Task: estimate the r2SCAN meta-GGA result for Pr₂ThS₅ in Pnma, #62.
Answer: average on-site IFC (Pr) 108 N/m, average on-site IFC (Th) 197 N/m and average on-site IFC (S) 103 N/m

Q: What does r2SCAN+rVV10 give for CsMnAs in P4/nmm (at 300 K)?
A: The median group velocity of heat-carrying phonons along the direction of lowest thermal conductivity is 0.85 km/s and the median phonon scattering time for heat-carrying modes in the direction of poorest heat conduction is 15 ps.

Task: estimate the r2SCAN meta-GGA result for Mg₆ZrO₈ in Fm-3m, #225.
Answer: d_NN(Zr–O) 2.06 Å and d_NN(Mg–O) 2.14 Å

Task: estimate the r2SCAN meta-GGA result for shirokshinite (KNaMg₂Si₄O₁₀F₂) (absolute temperature 600 K).
Answer: frequency at 50% cumulative lattice thermal conductivity for 100 nm grains 176 cm-1 and frequency at 90% cumulative lattice thermal conductivity for 100 nm grains 483 cm-1

Q: What does r2SCAN meta-GGA give for MnSc2ZrS6 in R3?
A: The average phonon frequency of the Mn atoms is 131 cm-1, the average phonon frequency of the Sc atoms is 203 cm-1, the average phonon frequency of the Zr atoms is 153 cm-1 and the average phonon frequency of the S atoms is 231 cm-1.

Task: estimate the HSE06 + spin-orbit coupling result for electrons in Ba2ScSbO6 in Fm-3m.
Answer: thermoelectric power at 300 K and a carrier density of 1e+18 cm⁻³ -516 μV/K, thermoelectric power at 300 K and a carrier density of 1e+19 cm⁻³ -320 μV/K, thermoelectric power at 300 K and a carrier density of 1e+20 cm⁻³ -141 μV/K and thermoelectric power at 300 K and a carrier density of 1e+21 cm⁻³ -41 μV/K

Q: What does r2SCAN meta-GGA give for AgTiF₅ in Immm, #71?
A: The band center of the strongest IR absorption is 560 cm-1, the integrated intensity of the strongest infrared absorption band is 1085 km/mol, the total infrared intensity is 3489 km/mol and the ω_LO,max is 748 cm-1.

Task: estimate the r2SCAN meta-GGA result for ThRu4P12 in Im-3.
Answer: ω_LO,max 406 cm-1

Q: What does r2SCAN + spin-orbit coupling give for electrons in TiNb2O7 in Cm?
A: The thermoelectric power at 300 K and a carrier density of 1e+18 cm⁻³ is -542 μV/K, the thermoelectric power at 300 K and a carrier density of 1e+19 cm⁻³ is -345 μV/K, the thermoelectric power at 300 K and a carrier density of 1e+20 cm⁻³ is -160 μV/K and the thermoelectric power at 300 K and a carrier density of 1e+21 cm⁻³ is -12 μV/K.

Task: estimate the r2SCAN meta-GGA result for AgAuS₄ in P2/c, #13.
Answer: per-axis rms displacement of Ag atoms from equilibrium at 298 K 0.153 Å, per-axis rms displacement of Au atoms from equilibrium at 298 K 0.100 Å and per-axis rms displacement of S atoms from equilibrium at 298 K 0.112 Å

Q: What does r2SCAN meta-GGA give for Ge5SeS4 in C2/m?
A: The average volume per atom is 20.2 A^3/atom.

Task: estimate the r2SCAN meta-GGA result for olivine LiScGeO₄.
Answer: static dielectric constant κ 13.1

Q: What does r2SCAN meta-GGA give for SeO₂ (selenium dioxide) in P2₁2₁2₁, #19 (remark: signs depend on the cell's orientation)?
A: The SHG tensor component d14 is -5.26 pm/V.

Task: estimate the r2SCAN meta-GGA result for Mg₂SnSiP₄ in I-4, #82 (remark: signs depend on the cell's orientation).
Answer: ionic contribution to the Pockels coefficient r63 -0.32 pm/V, ionic contribution to the Pockels coefficient r41 -0.22 pm/V, ionic contribution to the Pockels coefficient r51 -0.04 pm/V and ionic contribution to the Pockels coefficient r13 -0.15 pm/V

Task: estimate the r2SCAN+rVV10 result for 1T-HfS2 in P-3m1 (at 600 K).
Answer: 50% thermal conductivity accumulation frequency 45 cm-1 and 90% thermal conductivity accumulation frequency 121 cm-1

Q: What does HSE06 + spin-orbit coupling give for electrons in Ba4YCuW2O12 in P4/mmm?
A: The max. power factor/τ (T = 300 K) is 7.0 ×10¹⁰ W/(m K² s), the max. power factor/τ (T = 600 K) is 13 ×10¹⁰ W/(m K² s) and the max. power factor/τ (T = 900 K) is 19 ×10¹⁰ W/(m K² s).